Simulation summary

PtGeS (P2_13) was studied in r2SCAN+rVV10, where its G equals 89 GPa and its Young's modulus equals 224 GPa.
Within r2SCAN+rVV10, calcium fluoride (P-62m) is found to have a G of 51 GPa and a Young's modulus of 130 GPa. Measurements on CaF2 (Fm-3m) find a Young's modulus of 99 GPa (polycrystal, Irtran 3). Measurements on CaF2 (fluorite, Fm-3m) find a shear modulus of 42.74 GPa (298 K, Hill average of single-crystal constants, pulse ultrasonic).
Ti9Ta11Ge8C16 (R-3m) was studied in r2SCAN, where its G equals 139 GPa and its Young's modulus equals 344 GPa.
Zr3Sb2N2 (R-3m) was studied in r2SCAN, where its G equals 23 GPa and its Young's modulus equals 61 GPa.
LaCo3Ga4 (P4/mmm) was studied in r2SCAN, where its G equals 39 GPa and its Young's modulus equals 103 GPa.
Within r2SCAN, Sr5GdYAl(BNO2)(BO3)5 (P1) is found to have a G of 48 GPa and a Young's modulus of 123 GPa.
Within r2SCAN+rVV10, RbSr3N8 (P4/nmm) is found to have a G of 28 GPa and a Young's modulus of 72 GPa.
TlRh3O6 (Cmmm) was studied in r2SCAN, where its G equals 76 GPa and its Young's modulus equals 204 GPa.